First-principles data

triclinic CrBiS3 (space group P-1, no. 2), bismuth-site lead (Pb_Bi), 1 out of 6
functional: rVV10
substitution energy E_sub: -0.13 eV

orthorhombic zinc silicon nitride, zinc-site indium (In_Zn), 1 out of 8
functional: DFT (PBEsol)
substitution energy E_sub: 2.87 eV

trigonal WTaGe (space group P31m, no. 157), tantalum-site hafnium (Hf_Ta), 1 out of 9
functional: DFT (r2SCAN)
substitution energy E_sub: -0.62 eV

trigonal Zn2Hg4Se3Te3 (space group P3m1, no. 156), zinc-site copper (Cu_Zn) (next to 4 Se), 1 out of 6
functional: DFT (r2SCAN)
substitution energy E_sub: 1.47 eV

trigonal AuPt2Te3 (space group P-3m1, no. 164), tellurium-site sulfur (S_Te), 1 out of 18
functional: PET-OMat-S (machine-learned potential)
substitution energy E_sub: 0.09 eV

trigonal Ga5IrZr3 (space group P31m, no. 157), gallium-site aluminum (Al_Ga) (12-fold site), 1 out of 15
functional: PET-OMAD-S (machine-learned potential)
substitution energy E_sub: -0.23 eV

orthorhombic Ni3Co3FeMn (space group Pmmm, no. 47), manganese-site chromium (Cr_Mn), 1 out of 4
functional: DFT (r2SCAN)
remark: doubtful: the cells may differ in a second way, such as a distortion that only some of them made, so their differences needn't come from the stated change
substitution energy E_sub: 0.97 eV

Mg2Zn5O7 (space group C2/m), Ag substituting for Zn (site 1 of 3), 1 in 15
functional: DFT (r2SCAN)
substitution energy E_sub: 3.78 eV

orthorhombic SnGe2Si3N8 (space group Imm2, no. 44), nitrogen-site carbon (C_N) (next to 2 Ge and 2 Si), 1 out of 16
functional: MS2
remark: doubtful: it includes the strain energy of another functional's geometry
substitution energy E_sub: 3.31 eV

trigonal AlInSrGe2 (space group P3m1, no. 156), aluminum-site gallium (Ga_Al), 1 out of 9
functional: MACE-MPA-0 (machine-learned potential)
substitution energy E_sub: 0.06 eV

GeO2 (space group I-4), P substituting for O (site 2 of 2), 1 in 24
functional: SCAN
remark: doubtful: it includes the strain energy of another functional's geometry
substitution energy E_sub: 3.95 eV

monoclinic Zn3Cu2Sc2 (space group C2/m, no. 12), zinc-site gallium (Ga_Zn) (12-fold site), 1 out of 12
functional: r²SCAN+rVV10
remark: doubtful: it includes the strain energy of another functional's geometry
substitution energy E_sub: -0.36 eV

rhombohedral ZnNiPt2Sc4 (space group R-3m, no. 166), scandium-site tantalum (Ta_Sc) (14-fold site), 1 out of 16
functional: hybrid DFT (HSE06)
substitution energy E_sub: 1.49 eV

NbS (space group P3m1), Bi substituting for Nb, 1 in 18
functional: DFT (PBEsol)
substitution energy E_sub: 4.54 eV

zinc-blende ZnS, zinc-site niobium (Nb_Zn), 1 out of 16
functional: DFT (r2SCAN)
substitution energy E_sub: 2.82 eV

cubic Cu4RhTi (space group F-43m, no. 216), titanium-site hafnium (Hf_Ti), 1 out of 4
functional: DFT (r2SCAN)
substitution energy E_sub: -0.64 eV